{"compound": "GaSiTe3", "space_group": "P-31m, trigonal", "method": "r2SCAN+rVV10", "bulk modulus [GPa]": 30}
{"compound": "La2Ni2GeP", "space_group": "P-6m2, hexagonal", "method": "r²SCAN", "plasma frequency [eV]": 2.90, "rms Fermi velocity [×10⁵ m/s]": 3.66, "resistivity times mean free path [×10⁻¹⁶ Ω m²]": 25.3, "lowest plasma frequency [eV]": 0.88, "highest plasma frequency [eV]": 3.50, "resistivity times mean free path along best axis [×10⁻¹⁶ Ω m²]": 18.1}